Zr2PdNiZn2In2 (P-4m2); LDA; density of states within about 0.2 eV of the Fermi energy 0.372 states/eV per atom
BaIn2Te2Se2 (C2); LDA; effective mass of electrons 0.28 m0